DFT results

Q: What does r2SCAN+rVV10 give for the (211) surface of SrMgIn2 (Pnma)?
A: The work function is 3.59 eV.

Task: estimate the DFT (r2SCAN) result for a Nb₂C(011̄2) slab (P3̄m1, #164).
Answer: work function 3.63 eV